Simulation summary

Within r²SCAN, of the electrons alone, HfMoO$_4$(TeO$_3$) (P3) is found to have a refractive index of 1.816 and a birefringence of 0.122.

In2GaF5 (P4/mmm) was studied in DD-r²SCANH with spin-orbit coupling, where its calculated band gap equals 5.00 eV.

Within DFT-r2SCAN, Li$_2$AgO$_2$ (P-4m2) is found to have a density of 4.78 g/cm³, an energy above competing phases of 113 meV/atom, a cohesive energy of 3.57 eV/atom and a states at Fermi level of 0.26 per eV per atom.

Within DFT-r2SCAN, Y$_2$Cu$_9$Al$_8$ (R-3m) is found to have a volume of 14.7 Å³/atom.

Within DFT-PBE, Dy$_2$Pd$_2$Pb (P4/mbm) (remark: 4f levels left out) is found to have a calculated band gap of 0.00 eV.

Cs$_2$ThCl$_6$ (Fm-3m) was studied in an optimally tuned hybrid (PBE-based, with a spin-orbit correction), where its calculated excess of the least direct gap over the band gap, by the optimally tuned hybrid equals 0.00 eV.

Within r²SCAN+U+rVV10, Tl$_2$CuCoCl$_6$ (I4/m) (remark: the magnetic order is undecided) is found to have a largest atomic moment of 2.58 μB, a magnetisation of 0.10 T and a lead of parallel spins over the best other order of 0.0 meV per magnetic atom.

Na3VS4 (I-43m) was studied in DFT-r2SCAN, where its density equals 2.37 g/cm³, its energy above competing phases equals 35 meV/atom and its cohesive energy equals 3.68 eV/atom.